Computed values

the barium cadmium arsenide BaCd₂As₂ (space group C2/m, monoclinic) was studied in PBE, where its volume equals 28.3 Å³/atom.